First-principles data

Task: estimate the PBEsol result for BiSb7P6Se2 (Cm).
Answer: heat of formation 0.03 eV per atom

Q: What does HSEsol give for I substituting for Se in MgCu2SnSe4 (P-42m) (1 in 16) (remark: doubtful: the average over energy may be far from the value at the Fermi level itself, and can even change the other way)?
A: The N(E) within ~0.4 eV of E_F is 0.085 states/eV per atom.